DFT results

Formula, Space group, Theory, Result
orthorhombic intermetallic Zr2Mn2InAl, Cmcm, r2SCAN, largest atom-resolved magnetic moment 3.55 μ_B; spontaneous magnetization 0.00 T; Fermi-level spin polarization magnitude 0.0 %; FM stabilisation energy against the most favourable competing order -33 meV per magnetic atom
orthorhombic Na6CuPd2O6 (sodium copper palladium oxide), Immm, r2SCAN, largest atom-resolved magnetic moment 0.63 μ_B; spontaneous magnetization 0.00 T; FM stabilisation energy against the most favourable competing order -1.9 meV per magnetic atom